[DFT (PBEsol)] AgS4Cl [I41/amd] (remark: doubtful: the cell's symmetry or starting geometry may have kept it from a lower structure): electronic density of states near the Fermi level (within about 0.4 eV) = 0.715 states/eV per atom
[DFT (PBE)] BaSrPI [R3m]: V/N = 38.2 Å³ per atom
[rev-vdW-DF2] WMoS2Se2 [P-6m2] (remark: without LO-TO splitting): maximum zone-center phonon frequency (no LO-TO splitting) = 417 cm⁻¹
[DFT (PBEsol)] spinel magnesium indate [Fd-3m], at a pressure of 1.5 GPa: calculated smallest direct gap = 1.952 eV
[DFT (PBEsol)] RhCu3Al8 [C2]: electronic density of states near the Fermi level (within about 0.4 eV) = 0.360 states/eV per atom
[DFT (PBE)] wurtzite tin monocarbide: lowest Γ-point phonon frequency excluding acoustic modes (imaginary reported as negative) = 97.53 cm⁻¹
[DFT (PBEsol)] CoCuAl5 [Cm]: V/N = 14.2 Å³ per atom
[DFT (PBEsol)] Mg2LaTaO6 [R-3], +2% biaxial strain in the (0001) plane: lattice parameter a = 5.678 angstrom, unit cell dimension c = 14.09 angstrom, ρ = 5.882 g/cm³, mean NN distance = 2.061 angstrom, shortest La–X distance (X in the first shell) = 2.421 angstrom, distance from La to its farthest first-shell neighbor = 2.421 angstrom
[PET-OMat-S (machine-learned potential)] NaCl-type silver monofluoride: Hill shear modulus = 2.69 GPa, Young's modulus (Voigt–Reuss–Hill average) = 7.95 GPa, elastic tensor component C11 = 68.18 GPa, elastic tensor component C12 = 51.92 GPa, elastic tensor component C44 = 0.99 GPa, VRH Poisson's ratio = 0.477
[DFT (PBEsol)] ZnSnBr6, sheet, +2% biaxial strain in its plane: me* = 1.01 m_0
[SevenNet-l3i5 (machine-learned potential)] WRuIr2O8 [Pmmm], -4.5% (001) biaxial strain: V/N = 10.6 Å³ per atom
[SevenNet-l3i5 (machine-learned potential)] Pb3HfTi2O9 [Cmmm]: E_f = -2.37 eV atom⁻¹
[mBJ] KScTi2O6 [Pmm2]: calculated E_gap = 3.99 eV
[PBE0@PBE] InGaPAs [R3m], -1.5% (0001) biaxial strain: calculated smallest direct gap = 1.555 eV
[revTPSS] ZrWC2 [Pmm2]: electronic density of states near the Fermi level (within about 0.2 eV) = 0.777 states/eV per atom, average vF = 2.917 10⁵ m/s
[optB88-vdW] Lu2AgTl [Fm-3m], at a pressure of 1.5 GPa: electronic density of states near the Fermi level (within about 0.2 eV) = 0.716 states/eV per atom, average vF = 2.795 10⁵ m/s